Computed values

When a freestanding 1.4-nm-thick (110)-oriented thin film of Ta in Im3̄m (6 monolayers, 300 K, transport along [11̄1̄]) is calculated with PBEsol + non-self-consistent spin-orbit coupling on rescaled r²SCAN geometries (remark: not checked against measurements), the ballistic Landauer conductance per unit width at μ − EF = -0.2 eV is 25.1 G₀/nm, the ballistic Landauer conductance per unit width at μ − EF = -0.1 eV is 23.6 G₀/nm, the ballistic Landauer conductance per unit width at μ − EF = +0.1 eV is 23.5 G₀/nm and the ballistic Landauer conductance per unit width at μ − EF = +0.2 eV is 22.8 G₀/nm.
When an O atom (neighbours In at 2.10 Å (which has 5 O), In at 2.19 Å (5 O), In at 2.20 Å (6 O), In at 2.22 Å (6 O)) in amorphous InGaZnO_x (In/Ga/Zn molar ratio 3/1/2) (quenched structure 1, no defects) is calculated with r2SCAN (remark: not checked against measurements; a learned potential made the glass), the initial-state ΔBE(O 1s) vs. the O mean in the defect-free film is 0.29 eV.
We ran ωB97M-V//ωB97X-D3(BJ) on gaseous BH2(SMe2) (name: (dimethyl sulfide)dihydridoboron) (remark: not checked against measurements) and found that its adiabatic electron affinity (AEA) with the anion as a loose complex of fragments is 1.53 eV.
When the reaction [C2F3O2]* + Mo(CO)6 → [C2F3O2]Mo(CO)5* + CO at a full inhibitor layer of CF3COOH (bound by CF3COOH + OH* → C2O2F3* + H2O; 3.4 per nm²), less one molecule per cell, on a-SiO₂ (4.1 OH/nm²) (in-plane cell area 1.45 nm²) is calculated with ωB97M-V//r²SCAN+rVV10 (remark: not checked against measurements; one patch of a glass that a learned potential made; the separated products may be too high; the slab has a lower form), the ΔE_rxn (separated reactants → separated products) is 0.71 eV.
We ran r²SCAN+rVV10 on pristine rutile TiO₂(110) after substitution of 2 F for each of 7.8 O/nm² (1.15 nm² slab cell) (remark: a rebuilt layer, which a real surface needn't reach; sensitive to the slab's thickness) and found that its mean QTAIM (Bader) atomic charge in the starting surface, surface Ti subsequently bonded to 2 added F is 2.33 e, its q_Ti from Bader analysis, averaged over surface Ti with 2 bonded added F, after modification is 2.37 e, its mean Ti–O back-bond length before modification, for back bonds that stay intact, surface Ti bonded to 2 of the added F is 1.917 angstrom and its ⟨d(Ti–O)⟩ of the intact back bonds after modification for surface Ti bonded to 2 of the added F atoms is 1.904 angstrom.
We ran HSE06 on r²SCAN geometries on a Ga atom (bonded to 4 O at 1.81 to 1.86 Å) (the 2nd highest in coupling of 3 such) in a-InGaZnO₄ (low density, 5.53 g/cc) (quenched structure 1, no defects) (remark: such values missed their lab check; a learned potential made the glass) and found that its ⁷¹Ga C_Q is 13.0 MHz.
When a Si dangling bond (backed by three O) near the interface of SiO2 on Si(001) (model 3) (3.6 Å into the amorphous SiO2 from interface 2, total charge 0, reaction: Si• + HF → Si-F + H) is calculated with HISS (remark: one path at one site in one model; the released atom ends up bonded, not free; not checked against measurements), the formation energy of the initial state from the neutral dangling bond and gas-phase HF is -0.37 eV and the E(separated products) − E(separated reactants) is -1.14 eV.
When an O atom (bonded to 4 In; 3.90 Å from the defect) at an O vacancy holding one H (charge -1; as H on metal; the missing O was bonded to 3 In and 1 Zn; nearest metals In at 1.7 Å, In at 2.0 Å, In at 2.3 Å, In at 3.5 Å and In at 3.9 Å) in amorphous InGaZnO_x (In/Ga/Zn molar ratio 10/1/1) is calculated with HSE06 on r²SCAN geometries (remark: such values missed their lab check; a learned potential made the glass; it may ionize in a larger cell; metals trap two of the electrons, and in HSE06 such forms are almost never as stable as charge +1), the C_Q(¹⁷O) is 1.71 MHz.
We ran r²SCAN+rVV10 on a freestanding (001)-oriented Hf₀.₅Zr₀.₅O₂ thin film 2 cation layers thick, cut from the ferroelectric orthorhombic Pca2_1 phase (c is the polar axis, cation planes alternate between Hf and Zr, equilibrium in-plane lattice, areas of the original cut, nothing adsorbed, face names follow the as-cut polarization) (remark: not checked against measurements; the film left that phase as it relaxed, and what it became depends on the search) and found that its mean M–(μ_2-O) bond distance on the face with negative bound charge is 1.95 angstrom, its ⟨q_Bader⟩ of O bound to 2 cations at the P− face is -1.22 e, its mean M–(μ_4-O) bond distance on the face with negative bound charge is 2.22 angstrom and its ⟨q_Bader⟩ of O bound to 4 cations at the P− face is -1.38 e.
We ran vdW-DF2 on COS on p(2×2)-O/Ir(111), 0.25 ML O in fcc hollows (non-dissociative adsorption, θ = 0.98 nm⁻²) (remark: not checked against measurements; at best metastable, as a reacted form is lower in r2SCAN+rVV10) and found that its adsorption energy (negative if bound) is -0.34 eV.
We ran r²SCAN+rVV10 in VASP on AlMe3 on Cl-terminated Ge(100)-(2×1) with one Cl per dimer atom (non-dissociative adsorption, θ = 0.78 nm⁻²) (remark: not checked against measurements; at best metastable, as a reacted form is lower in r2SCAN+rVV10) and found that its adsorption energy referenced to half a gas-phase Al2Me6 dimer is 0.17 eV.
When Cl migration by the interstitial mechanism in CoAl in Pm-3m (at the highest saddle for diffusion in three dimensions, Cl next to 2 Co and 3 Al) is calculated with r2SCAN (remark: run without spin, though r2SCAN would give the crystal moments), the lower vibrational energy ħω of Cl perpendicular to the migration path (host atoms fixed) is 53 meV and the energy ħω of the higher of the two Cl modes transverse to the diffusion path (frozen lattice) is 66 meV.
We ran r²SCAN-D4//ωB97X-D3(BJ) on the gas-phase ion-pair formation e⁻ + EtSH → CH3CH2S⁺ (rearranged) + H⁻ + e⁻ (parent molecule: ethanethiol) (remark: not checked against measurements) and found that its reaction threshold energy from thermochemistry at 0 K is 10.04 eV.
When a Zn atom (bonded to 4 O; 3.77 Å from the defect) at interstitial H (charge -1; as a hydroxyl; nearest metals Ga at 2.4 Å, Zn at 2.5 Å, Zn at 2.5 Å, Zn at 2.6 Å and Zn at 3.0 Å) in amorphous GaZnO_x (Ga/Zn = 1/5) is calculated with LAK on r²SCAN geometries (remark: such values missed their lab check; a learned potential made the glass; it may ionize in a larger cell; metals trap two of the electrons, and in HSE06 such forms are almost never as stable as charge +1; includes a lasting rearrangement of the glass), the C_Q (e²qQ/h) of ⁶⁷Zn is -20.1 MHz.
We ran dielectric-dependent range-separated hybrid r²SCAN on Se_Ge in a puckered GeSe single layer without substrate (remark: a charge is only barely stable; such values missed their lab check) and found that its double donor level (+2/+1) above Ev is 0.01 eV, its double donor level (+2/+1) below Ec is 2.65 eV and its ε(+2/+1) − E_vac is -5.51 eV.
When an O atom (bonded to 3 Ga; to 1 In and 2 Ga without the defect; 2.85 Å from the defect) at interstitial H (charge -1; as a hydroxyl; nearest metals Zn at 2.3 Å, Ga at 2.4 Å, Zn at 2.9 Å, In at 2.9 Å and Ga at 3.0 Å) in amorphous InGaZnO_x (In/Ga/Zn molar ratio 1/2/1) is calculated with LAK on r²SCAN geometries (remark: such values missed their lab check; a learned potential made the glass; metals trap two of the electrons, and in HSE06 such forms are almost never as stable as charge +1; includes a lasting rearrangement of the glass), the C_Q(¹⁷O) is 5.10 MHz.
We ran B3LYP-D4/C-PCM on the second transition state in the aqueous cleavage of the Si-O bond of Si(CH3)2(CH2OC(O)(C(CH3)(=CH2)))-OCH2CH3 by acid hydrolysis with H3O⁺ (3 further explicit waters, etchant at 1 mol/L, associative path; at this point: Si-O breaks and H transfer) and found that its interatomic distance r(Si-O) for the bond to the departing group is 2.659 angstrom and its imaginary frequency magnitude is 440 cm⁻¹.
We ran rev-vdW-DF2//r²SCAN+rVV10 on the reaction N-H* + HfCl4 → N-HfCl3* + HCl at a full inhibitor layer of benzenethiol (bound by PhSH + NH2* → C6H5S* + NH3; 3.4 per nm²) on amorphous Si3N4 with 4.3 NH2 and 4.3 NH per nm² (1.16 nm² cell) (remark: not checked against measurements; its edge-sharing tetrahedra may be unusually reactive; one patch of a glass that a learned potential made; the slab has a lower form) and found that its saddle-point energy relative to the isolated reactants is 1.37 eV, its activation energy from the adsorbed state is 1.77 eV, its shift of the transition-state energy by the inhibitor, inhibited less uninhibited surface, each at its best site is 2.44 eV, its reaction energy with the products still adsorbed, referenced to the separated reactants is 1.36 eV and its ΔE_rxn (separated reactants → separated products) is 1.58 eV.
When a surface Hf atom (bonded to 3 O and 5 F; 2.1 Å below the adsorbate-free surface's top heavy atom) beside intact adsorbed HfCl4 on fluorinated monoclinic HfO2(-111), with 18.3 F per nm² (coverage 0.76 per nm²) is calculated with r²SCAN+rVV10 (remark: the surface is metastable, as it has a lower form; partly dissociated, with a bond stretched by over 18%; a bond of the surface opens), the min. Hf-O bond distance is 1.96 angstrom, the Hf-O bond length (max) is 2.25 angstrom, the min. Hf-F bond distance is 2.07 angstrom and the Hf-F bond length (max) is 2.38 angstrom.
When randomly distributed substitutional P on W sites in W in Im3̄m (defect-to-lattice-site ratio 3.0:100, frozen ions, orientationally averaged) is calculated with LDA + Kubo-Greenwood on PBEsol geometries (remark: not checked against measurements; spin-orbit coupling, which is left out, would probably raise it), the residual resistivity ρ0 is 28.6 micro-ohm cm and the residual resistivity per unit defect concentration is 9.5 μΩ cm per % of sites.
When charge-compensated Yb-doped tetragonal HfO₂ (P42/nmc) with Yb on 12.5% of cation sites and vacancies on 3.12% of O sites (cell and ions relaxed to zero stress, single Hf₂₈Yb₄O₆₂ SQS cell) is calculated with PBEsol (remark: not checked against measurements; the tetragonal cell is distorted, and is tetragonal only on average; the cell is held, and may deform if free; nearer to cubic than to tetragonal), the tr(ε∞)/3 is 5.04.
When *CH₃C(O)CHCCHC + *O → *CH₂C(O)CHCCHC + *OH on Ru(0001) is calculated with harmonic transition-state theory on RPBE//rev-vdW-DF2 (remark: the barrier may be too low, as DFT didn't follow the whole path), the 200 °C forward rate constant per site at unit coverages, log10(k/s⁻¹) is -2.3, the 300 °C forward rate constant per site at unit coverages, log10(k/s⁻¹) is 0.3, the 400 °C forward rate constant per site at unit coverages, log10(k/s⁻¹) is 2.1 and the log10 of the reverse reaction rate per site in s⁻¹ at unit coverages and 300 °C is 5.4.
We ran PBEsol on CrB-type YSi in Cmcm (remark: not checked against measurements) and found that its Sharvin conductance per unit area through the (001) plane is 0.718 ×10¹⁵ S/m², its Sharvin conductance per unit area through the (100) plane is 0.200 ×10¹⁵ S/m², its Sharvin conductance per unit area through the (010) plane is 0.301 ×10¹⁵ S/m², its Sharvin conductance per unit area through the (110) plane is 0.220 ×10¹⁵ S/m², its Sharvin conductance per unit area through the (101) plane is 0.554 ×10¹⁵ S/m² and its Sharvin conductance per unit area through the (011) plane is 0.680 ×10¹⁵ S/m².
When HF adsorbed on fluorinated hexagonal La2O3(0001), with 15.0 F per nm² (non-dissociative adsorption, θ = 0.83 nm⁻²) is calculated with r²SCAN+rVV10 (remark: one of several forms of this termination; the surface is metastable, as it has a lower form), the Q_Bader(adsorbate), net is -0.02 e and the VL shift upon adsorption is 0.12 eV.
When Heusler Cu₂TiIn in Fm3̄m (r2SCAN-relaxed structure) is calculated with r²SCAN + Boltzmann transport with a constant mean free path (remark: not checked against measurements), the relative resistivity change in a transverse magnetic field (orbital effect, averaged over three axes, B times mean free path of 100 T nm) is 0.18 %, the relative resistivity change in a transverse magnetic field (orbital effect, averaged over three axes, B times mean free path of 1000 T nm) is 9.9 %, the longitudinal orbital MR ratio [ρ(B) − ρ(0)]/ρ(0) at Bℓ = 100 T nm, three-axis mean is 0.26 % and the longitudinal orbital MR ratio [ρ(B) − ρ(0)]/ρ(0) at Bℓ = 1000 T nm, three-axis mean is 14 %.
When pseudomorphic Co on Au(100) is calculated with PBEsol (remark: the same calculation in r2SCAN+rVV10 missed its lab check on wetting), the energy cost per film atom of growing monolayer 1 from strain-free bulk metal (negative when wetting is favoured) is 1.40 eV, the formation energy per atom of monolayer 2 relative to the unstrained bulk metal is -0.19 eV, the formation energy per atom of monolayer 3 relative to the unstrained bulk metal is 0.24 eV, the areal energy cost of depositing the first monolayer from the bulk metal (negative if favorable) is 2.69 J/m^2, the −E_ads per atom for the first monolayer, relative to free atoms (positive = bound) is 4.42 eV and the energy of the substrate-capped first monolayer relative to the uncapped overlayer, per film atom is -0.85 eV.
When Taᵢ in ferroelectric LiNbO₃ in R3c (dopant-favourable growth limit, μ_Ta − μ_Ta(elemental) = -2.05 eV) is calculated with r²SCAN with HSE06 band edges (remark: a lower state may be missing; not checked against measurements), the defect formation energy at the valence band maximum (q = +4) is -13.25 eV and the defect formation energy at the valence band maximum (q = +3) is -8.86 eV.
We ran harmonic transition-state theory on RPBE//rev-vdW-DF2 on dissociation of adsorbed SiF₂CH₃ into adsorbed SiFCH₃ and an adsorbed F atom on Si-terminated PtSi(011) (axes b < a < c) and found that its log10(kf/s⁻¹) at 200 °C is 3.0, its log10(kf/s⁻¹) at 300 °C is 4.6, its log10(kf/s⁻¹) at 400 °C is 5.8 and its log10 of the reverse reaction rate per site in s⁻¹ at unit coverages and 300 °C is 3.6.
We ran optB88-vdW//rev-vdW-DF2 on the TiSi₂(131) surface step CH₂NH₂(ad) → CH₂NH(ad) + H(ad) (Strukturbericht C54, Si/Ti-terminated, cell edges a < b < c) (remark: not checked against measurements) and found that its ΔE_rxn (species adsorbed separately) is -0.10 eV.
When the aqueous conversion of [VO(C3H2O4)(OH)(H2O)2] (distorted octahedral, singlet, ligand bound by 2 carboxyl O) to [VO2(C3H3O4)(H2O)2] (trigonal bipyramidal, singlet, ligand bound by 1 carboxyl O, protonated at carboxyl O) (balanced by liquid water; ligand, in any protonation state: malonate) is calculated with r²SCAN-D4/SMD//B3LYP-D4 with no outer waters (remark: not checked against measurements), the standard free energy change ΔG° at 25 °C is 13.2 kJ mol⁻¹.
We ran HSE06 on r²SCAN geometries on an O atom (bonded to 4 In; 2.59 Å from the defect) at an O vacancy holding one H (charge +1; as H on metal; the missing O was bonded to 3 In and 1 Ga; nearest metals In at 2.2 Å, In at 2.2 Å, In at 2.3 Å, Ga at 2.4 Å and In at 3.1 Å) in amorphous InGaZnO_x (In/Ga/Zn molar ratio 4/1/1) (remark: such values missed their lab check; a learned potential made the glass; the sign means little, as η is near 1) and found that its C_Q(¹⁷O) is 3.08 MHz.
We ran PBEsol + Landauer transport on the bcc Mo(110)/O (3.6 atoms/nm²)/bcc Mo(110) interface (sequence from the lowest layer up, close-packed atomic rows parallel to each other) (remark: the same calculation in r2SCAN missed its lab check on sharp joins of pure metals; an idealized interface) and found that its resistance-area product is 0.357 fΩ m², its R̄ is 29.9 % and its area-normalized Landauer conductance is 0.8372 ×10¹⁵ S/m².